Calculated properties

CaScZnGa, (110) slab, about 7 Å thick, with Ba for the outermost Ca / DFT-r2SCAN / computed band gap: 0.00 eV
TiNbNi2Zn2, (10-10) slab, about 15 Å thick, with Co for the outermost Ni / DFT-PBEsol / mean distance to the nearest neighbour: 2.457 Å / height between the outermost atoms: 13.65 Å / distance from a replaced site to the nearest atom of the rest of the film: 2.327 Å
ScNiZn4 [Pmma], substitutional W on the Sc site (WSc), 1 in 4 / optB88-vdW / density of states within about 0.4 eV of the Fermi level: 0.449 states/eV per atom
chalcopyrite silver aluminium sulfide, substitutional Ir on the Al site (IrAl), 1 in 8 / PET-OMat-S (machine-learned potential) / substitution energy: 4.41 eV
infinite-layer LaNiO2, substitutional Hf on the Ni site (HfNi), 1 in 8 / DFT-r2SCAN / spin polarisation near the Fermi level: 1.92 % / largest spin moment on one atom: 1.074 μB
AgAl4 [C2/m], substitutional Si on the Al site (SiAl), 1 in 24 / DFT-r2SCAN / substitution energy: 0.70 eV
Cd7ZnS8 [Imm2], neutral Cd vacancy (site 3 of 4), 32-atom cell, from the pure elements / DFT-PBEsol / defect formation energy: 2.59 eV
Pb2SiGeO6 [Fm-3m] / MACE-MPA-0 (machine-learned potential) / transverse speed of sound in a polycrystal: 2.988 km/s / elastic Debye temperature: 441.1 K